Calculated properties

When Mo3TaTi2 (Cmmm, no. 65) is calculated with GGA-PBEsol, the min. optical phonon freq. at Γ (imag. as negative) is 52.37 cm⁻¹.

When CoMnTaSc (P4mm, no. 99) is calculated with r²SCAN, the min. optical phonon freq. at Γ (imag. as negative) is 116.9 cm⁻¹.